Simulation summary

## LiLa2TaO6 [R-3], (11-20) surface, 5.7 Å film
DFT (PBEsol) results
surface energy: 1.00 J m⁻²

## rhombohedral Zr2C (dizirconium carbide) [R-3m, No. 166], (11-20) face, film thickness 6.6 Å
SevenNet-l3i5 (machine-learned potential) results
surface energy: 1.78 J m⁻²

## orthorhombic CsLiI2 [Immm, No. 71], (001) face, film thickness 8.6 Å
DFT (PBEsol) results
surface energy: 0.16 J m⁻²

## tetragonal Ti5Ru4Pd [P4/mmm, No. 123], (101) face, film thickness 9.0 Å
rev-vdW-DF2 results
remark: doubtful: it includes the strain energy of another functional's geometry
surface energy: 2.83 J m⁻²

## tetragonal Co4Zn [I4/m, No. 87], (110) face, film thickness 11.8 Å
DFT (LDA) results
remark: doubtful: it includes the strain energy of another functional's geometry
surface energy: 3.09 J m⁻²

## orthorhombic Pd4Au3 [Immm, No. 71], (001) face, film thickness 9.9 Å
hybrid DFT (HSE06) results
remark: doubtful: it includes the strain energy of another functional's geometry
surface energy: 1.40 J m⁻²

## Ag3AuSe2 [R32], (10-10) surface, 8.4 Å film
DFT (LDA) results
remark: doubtful: it includes the strain energy of another functional's geometry
surface energy: 0.36 J m⁻²

## K2IrO4 [C2/m], (001) surface, 5.8 Å film
BEEF-vdW results
remark: doubtful: it includes the strain energy of another functional's geometry
surface energy: 0.45 J m⁻²

## orthorhombic TiV2Mn [Immm, No. 71], (100) face, film thickness 8.8 Å
DFT (r2SCAN) results
remark: doubtful
surface energy: 2.17 J m⁻²

## rhombohedral TiCu2Al4 [R3m, No. 160], (11-20) face, film thickness 4.2 Å
r2SCAN+rVV10 results
surface energy: 1.53 J m⁻²

## orthorhombic Mg2Pd5Al [Pbam, No. 55], (100) face, film thickness 5.4 Å
DFT (PBEsol) results
surface energy: 1.74 J m⁻²

## tetragonal Pb3Sn2SSe4 [I4/mmm, No. 139], (100) face, film thickness 8.5 Å
optB88-vdW results
remark: doubtful: it includes the strain energy of another functional's geometry
surface energy: 0.37 J m⁻²

## RhGeO4 [Cmmm], (010) surface, 12.6 Å film
DFT (r2SCAN) results
surface energy: 1.51 J m⁻²

## hexagonal ScPtNiGa [P-6m2, No. 187], (11-20) face, film thickness 8.3 Å
DFT (r2SCAN) results
surface energy: 1.64 J m⁻²

## tetragonal Sc2SbTe [P4/mmm, No. 123], (110) face, film thickness 8.7 Å
BEEF-vdW results
remark: doubtful: it includes the strain energy of another functional's geometry
surface energy: 0.46 J m⁻²

## cubic Cr (elemental chromium) [Im-3m, No. 229], (311) face, film thickness 8.9 Å
hybrid DFT (HSE06) results
remark: doubtful: it includes the strain energy of another functional's geometry
surface energy: 4.06 J m⁻²
expt.: Cr (bcc, Im-3m): mean surface energy = 2.2 J/m²

## trigonal Ta5Mo [P-3m1, No. 164], (10-10) face, film thickness 12.0 Å
r2SCAN+SOC results
remark: doubtful: it includes the strain energy of another functional's geometry
surface energy: 3.11 J m⁻²

## hexagonal Mg2Ge (dimagnesium germanide) [P-62m, No. 189], (10-10) face, film thickness 12.3 Å
MACE-MPA-0 (machine-learned potential) results
surface energy: 0.71 J m⁻²

## tetragonal FrRb2TaTe4 [I-42m, No. 121], (100) face, film thickness 8.7 Å
PET-MAD-S 1.6+D3(BJ) (machine-learned potential) results
surface energy: 0.25 J m⁻²

## monoclinic CdHg4S5 [Cm, No. 8], (010) face, film thickness 8.3 Å
DFT (LDA) results
remark: doubtful: it includes the strain energy of another functional's geometry
surface energy: 0.44 J m⁻²

## orthorhombic IrIn2O6 [Pnnm, No. 58], (001) face, film thickness 13.1 Å
hybrid DFT (HSE06) results
remark: doubtful: it includes the strain energy of another functional's geometry
surface energy: 1.44 J m⁻²

## tetragonal KNa2VO4 [I-42m, No. 121], (100) face, film thickness 8.6 Å
DFT (r2SCAN) results
surface energy: 0.61 J m⁻²

## ZrPdGe [Pnma], (001) surface, 11.5 Å film
r2SCAN+D3(BJ)-ATM results
surface energy: 2.46 J m⁻²

## monoclinic Cu8Al3 [C2/m, No. 12], (100) face, film thickness 11.9 Å
DFT (PBEsol) results
surface energy: 1.99 J m⁻²

## orthorhombic Ti5Cu [Cmmm, No. 65], (100) face, film thickness 6.0 Å
DFT (r2SCAN) results
surface energy: 1.91 J m⁻²

## hexagonal NbAu2 [P6/mmm, No. 191], (11-20) face, film thickness 11.6 Å
DFT (PBEsol) results
surface energy: 2.06 J m⁻²

## orthorhombic MgAuAg3 [Cmcm, No. 63], (010) face, film thickness 10.4 Å
DFT (r2SCAN) results
surface energy: 1.05 J m⁻²

## tetragonal Ta2MoPd [P4/mmm, No. 123], (110) face, film thickness 6.9 Å
PET-OMat-S (machine-learned potential) results
surface energy: 2.15 J m⁻²

## monoclinic La3Au4Sn2 [C2/m, No. 12], (010) face, film thickness 7.0 Å
PET-OMat-S (machine-learned potential) results
surface energy: 0.92 J m⁻²

## trigonal RuIr [P-3m1, No. 164], (10-10) face, film thickness 4.7 Å
r2SCAN+rVV10 results
remark: doubtful: it includes the strain energy of another functional's geometry
surface energy: 3.13 J m⁻²

## hexagonal Nb4InC2P [P-6m2, No. 187], (11-20) face, film thickness 8.0 Å
SevenNet-0 (machine-learned potential) results
surface energy: 1.93 J m⁻²

## tetragonal Mg2Sc3Cu [P4/mmm, No. 123], (110) face, film thickness 9.2 Å
WC results
remark: doubtful: it includes the strain energy of another functional's geometry
surface energy: 1.19 J m⁻²